First-principles data

| Crystal | Symmetry | Method | Mean nearest-neighbour (NN) distance of vanadium for a coordination number of 15 [Å] | Mean nearest-neighbour (NN) distance of tantalum for a coordination number of 15 [Å] |
|---|---|---|---|---|
| Ta3VFe4P4 | #6 | DFT-r2SCAN | 2.759 | 2.786 |